Calculated properties

With DFT (LDA), we obtain for CrAsS4 (space group No. 12) (relaxed from C2) a net spin moment of 0.50 μB per atom.
With DFT-HSE06, we obtain for CsTiSe2 (space group No. 15) a net spin moment of 0.25 μB per atom.